Computed values

α-Zn<sub>3</sub>(BO<sub>3</sub>)(PO<sub>4</sub>); r2SCAN; static dielectric constant: 9.7
Cu3CoF8 in P1; r2SCAN+U and HSE06; static dielectric constant: 6.4
rhombohedral KScO<sub>2</sub> in R-3m, rhombohedral; r2SCAN; static dielectric constant: 15.5
tetragonal Rb<sub>2</sub>CaH<sub>4</sub> in I4/mmm, tetragonal; r2SCAN; static dielectric constant: 8.5
rhombohedral La<sub>2</sub>MgTiO<sub>6</sub> in R-3, rhombohedral; r2SCAN (remark: has imaginary modes); static dielectric constant: 45.0 [measured: La(Mg0.5Ti0.5)O3 (alloy, P21/c): static permittivity 27 (ceramic, microwave frequency, sol-gel prepared)]
Cr2(PO4)Br in P21/c; r2SCAN+U and HSE06; static dielectric constant: 10.0
tetragonal Sm<sub>2</sub>Ti<sub>2</sub>O<sub>5</sub>S<sub>2</sub> in I4/mmm, tetragonal; r2SCAN; static dielectric constant: 47.6
BaLaAgSe3 in Cmcm; r2SCAN and r2SCAN+rVV10; static dielectric constant: 14.5
VBr3 in P-1; r2SCAN+U+rVV10 and HSE06; static dielectric constant: 6.4
Ba2BiSbO6 in R-3; r2SCAN; static dielectric constant: 30.7
Ba3Ca3As4P2 in P-62m; r2SCAN and r2SCAN+rVV10; static dielectric constant: 12.9
monoclinic BaMgF<sub>6</sub> in C2/m, monoclinic; r2SCAN and HSE06; static dielectric constant: 7.8